At the r2SCAN+D3(BJ) level, GeS2 (germanium disulphide) (Pa-3) shows an electronic density of states near the Fermi level (within about 0.4 eV) of 0.313 states/eV per atom and a relative energy vs. the P3121 polymorph of 340.1 meV per atom.